formula, system, method, remark, result
clean W(110) surface, "reaction Mo(NMe2)4 → C8H23MoN4* + H* (by C-H scission; Mo(NMe2)4 = tetrakis(dimethylamido)molybdenum) at a full inhibitor layer of butanethiol (bound by BuSH → C4H9S* + ½ H2; 6.1 per nm²), less one molecule per cell,, in-plane cell area 1.48 nm², pressure of the gas 10 Pa", transition-state theory on r2SCAN+rVV10, "not checked against measurements; from a constrained structure, not a true saddle; the reference layer relaxed to a lower form; with estimated vibrations", "Arrhenius activation energy at 250 °C, relative to the adsorbed state 3.95 eV; log10 of the pre-exponential factor for the reaction from the adsorbed state in s⁻¹ at 250 °C 8.6; log k (base 10, k in s⁻¹) for the surface reaction from the adsorbed state at 250 °C -29.4; log10 of the reactive sticking coefficient at 250 °C -43.6"
α-cristobalite SiO2(101) with 4.9 Q³ silanols per nm², "reaction O-H* + MoCl5 → O-MoCl4* + HCl at a full inhibitor layer of (dimethylamino)trimethylsilane (bound by SiMe3(NMe2) + H* → SiC3H9* + C2H7N; 2.5 per nm²), less one molecule per cell,, in-plane cell area 1.63 nm², pressure of the gas 10 Pa", transition-state theory on optB88-vdW//r2SCAN+rVV10, not checked against measurements; an unconfirmed saddle; with estimated vibrations, "Arrhenius activation energy at 400 °C, relative to the adsorbed state 0.48 eV; log k (base 10, k in s⁻¹) for the surface reaction from the adsorbed state at 400 °C 7.2; decadic logarithm of the reverse reaction rate constant, k in s⁻¹, at 400 °C 10.8; log10 of the reactive sticking coefficient at 400 °C -3.2"